Calculated properties

r2SCAN predicts that Ti at the Σ3 (111)[1-10] symmetric tilt grain boundary in fcc Cu (one solute atom per 0.66 nm²) (remark: this method missed its lab check) has an E$_{seg}$,min (from a bulk Cu substitutional site, negative if bound) of 0.01 eV.